Simulation summary

We ran DFT (PBEsol) on a neutral Sb$_\text{i}$ center in Pd$_7$InSb$_2$As$_2$ [C2/m] (48-site supercell, all Δμ = 0 relative to the elemental phases) and found that its defect formation energy is 0.45 eV. We ran HSE06+D3(BJ) on a neutral Te$_\text{Ga}$ center (site 4 of 4) in Ga$_4$TeS$_3$ [P3m1] (32-site supercell, all Δμ = 0 relative to the elemental phases) (remark: doubtful: it includes the strain energy of another functional's geometry) and found that its defect formation energy is 3.96 eV. When a neutral Zr-on-Ti antisite (site 1 of 2) in Ti4Zr2C5 [R-3m] (33-atom cell, from the pure elements) is calculated with DFT (r2SCAN), the defect formation energy is 0.46 eV. We ran SevenNet-l3i5 (machine-learned potential) on a neutral Ag$_\text{Pt}$ center (site 4 of 4) in Pt$_9$AgCu$_2$ [P4/mmm] (48-site supercell, all Δμ = 0 relative to the elemental phases) and found that its defect formation energy is 0.14 eV. When a neutral Te-on-Ni antisite in NiTeO2 [R-3m] (32-atom cell, from the pure elements) is calculated with DFT (r2SCAN) (remark: doubtful), the defect formation energy is 1.09 eV. When a neutral N$_\text{i}$ center in BN [F-43m] (54-atom host supercell, B-rich regime) is calculated with SevenNet-l3i5 (machine-learned potential), the defect formation energy is 9.63 eV. We ran hybrid DFT (HSE06) on a neutral Vac$_\text{As}$ center (3-fold site) in Ba$_2$SrIn$_2$As$_4$ [P-1] (36-site supercell, all Δμ = 0 relative to the elemental phases) (remark: doubtful: it includes the strain energy of another functional's geometry) and found that its defect formation energy is 2.23 eV. When a neutral Mg$_\text{La}$ center in Ca$_2$Mg$_3$La [P4/mmm] (72-site supercell, all Δμ = 0 relative to the elemental phases) is calculated with PET-OMat-S (machine-learned potential), the defect formation energy is 0.34 eV. When a neutral Ag$_\text{Al}$ center (next to 5 Ag, 6 Al and 1 Cu) in Ag$_3$Cu$_2$Al$_5$ [Cm] (30-site supercell, all Δμ = 0 relative to the elemental phases) is calculated with DFT (PBEsol), the defect formation energy is -0.39 eV. When a neutral Ti$_\text{Ni}$ center (13-fold site) in Ti$_3$Co$_4$Ni$_2$Al$_3$ [P4mm] (48-site supercell, all Δμ = 0 relative to the elemental phases) is calculated with DFT (r2SCAN) (remark: doubtful), the defect formation energy is 1.40 eV. When a neutral Vac$_\text{Se}$ center (site 5 of 6) in PdZrMoSe$_6$ [Cm] (27-site supercell, all Δμ = 0 relative to the elemental phases) is calculated with rVV10, the defect formation energy is 1.74 eV. When a neutral C vacancy (next to 3 Sc and 3 Y) in YSc3C2S2 [P3m1] (32-atom cell, from the pure elements) is calculated with PET-OMAD-S (machine-learned potential), the defect formation energy is 1.24 eV. We ran AM05 on a neutral Vac$_\text{Te}$ center in InGa$_2$Te$_4$ [I-4] (35-site supercell, all Δμ = 0 relative to the elemental phases) (remark: doubtful: it includes the strain energy of another functional's geometry) and found that its defect formation energy is -0.67 eV. We ran DFT (PBEsol) on a neutral H$_\text{i}$ center in Mg$_2$Ir$_5$CoB$_2$ [P4/mbm] (40-site supercell, all Δμ = 0 relative to the elemental phases) and found that its defect formation energy is 0.06 eV. When a neutral Vac$_\text{Si}$ center (site 2 of 4) in TiNi$_3$Si$_4$ [Pm] (32-site supercell, all Δμ = 0 relative to the elemental phases) is calculated with DFT (r2SCAN), the defect formation energy is 0.51 eV. When a neutral Zn$_\text{i}$ center in Na$_2$CaZn$_2$O$_4$ [C2/m] (27-site supercell, all Δμ = 0 relative to the elemental phases) is calculated with DFT (r2SCAN), the defect formation energy is 1.88 eV. When a neutral Vac$_\text{Mg}$ center (site 1 of 2) in Mg$_3$Pd$_{12}$Al [P4/mmm] (32-site supercell, all Δμ = 0 relative to the elemental phases) is calculated with DFT (r2SCAN), the defect formation energy is 3.13 eV. We ran PBEsol+D3(BJ) on a neutral Vac$_\text{Ba}$ center in BaCaGa$_2$Si$_2$ [P6$_3$/mmc] (36-site supercell, all Δμ = 0 relative to the elemental phases) (remark: doubtful: it includes the strain energy of another functional's geometry) and found that its defect formation energy is 3.30 eV. When a neutral In$_\text{As}$ center (site 3 of 5) in In$_4$GaAs$_5$ [Cm] (30-site supercell, all Δμ = 0 relative to the elemental phases) is calculated with DFT (r2SCAN) (remark: doubtful), the defect formation energy is 2.38 eV. We ran DFT (PBEsol) on a neutral Vac$_\text{Ni}$ center in NiAlSn [F-43m] (24-site supercell, all Δμ = 0 relative to the elemental phases) and found that its defect formation energy is 1.57 eV. When a neutral Vac$_\text{Ga}$ center (site 3 of 6) in Ga$_6$NP$_5$ [P3m1] (48-site supercell, all Δμ = 0 relative to the elemental phases) is calculated with PET-OMat-S (machine-learned potential), the defect formation energy is 3.95 eV. When a neutral Vac$_\text{Pd}$ center in Pd$_6$AuSn$_{12}$ [R-3] (38-site supercell, all Δμ = 0 relative to the elemental phases) is calculated with MACE-MPA-0 (machine-learned potential), the defect formation energy is 1.48 eV. We ran DFT (PBEsol) on a neutral Pd$_\text{Ge}$ center in Ca$_3$PdIn$_3$Ge$_2$ [P31m] (27-site supercell, all Δμ = 0 relative to the elemental phases) and found that its defect formation energy is -0.19 eV. When a neutral Vac$_\text{Sn}$ center in Ba$_4$Sn$_2$Bi$_5$ [P-1] (33-site supercell, all Δμ = 0 relative to the elemental phases) is calculated with hybrid DFT (HSE06) (remark: doubtful: it includes the strain energy of another functional's geometry), the defect formation energy is 0.27 eV. When a neutral Ca$_\text{i}$ center in Ca$_3$MgIn$_{12}$ [P4/mmm] (32-site supercell, all Δμ = 0 relative to the elemental phases) is calculated with DFT (r2SCAN), the defect formation energy is 0.20 eV. When a neutral Co$_\text{Ir}$ center in IrCo$_6$Pt [Pmmm] (32-site supercell, all Δμ = 0 relative to the elemental phases) is calculated with PET-OMat-S (machine-learned potential), the defect formation energy is -0.17 eV. When a neutral H$_\text{i}$ center in ScGa$_3$Al$_3$N$_7$ [Cm] (42-site supercell, all Δμ = 0 relative to the elemental phases) is calculated with hybrid DFT (HSE06) (remark: doubtful: it includes the strain energy of another functional's geometry), the defect formation energy is 2.63 eV. We ran OFR2 on a neutral H interstitial in Zr5C3N2 [R-3m] (40-atom cell, from the pure elements) (remark: doubtful: it includes the strain energy of another functional's geometry) and found that its defect formation energy is 1.09 eV. We ran hybrid DFT (HSE06) on a neutral Vac$_\text{Cl}$ center (next to 5 Li) in Li$_5$CrCl$_8$ [Cmmm] (28-site supercell, all Δμ = 0 relative to the elemental phases) (remark: doubtful: it includes the strain energy of another functional's geometry) and found that its defect formation energy is 2.76 eV. When a neutral Vac$_\text{H}$ center (site 1 of 2) in Li$_2$H$_4$O$_2$BrI [Pmm2] (40-site supercell, all Δμ = 0 relative to the elemental phases) is calculated with vdW-DF2, the defect formation energy is 1.67 eV. When a neutral F vacancy (site 2 of 5) in BaAgF5 [P-1] (28-atom cell, from the pure elements) is calculated with hybrid DFT (HSE06) (remark: doubtful: it includes the strain energy of another functional's geometry), the defect formation energy is 1.63 eV. We ran DFT (r2SCAN) on a neutral Vac$_\text{Ta}$ center (17-fold site) in Ta$_5$BGe$_3$ [P6$_3$/mcm] (36-site supercell, all Δμ = 0 relative to the elemental phases) and found that its defect formation energy is 2.14 eV.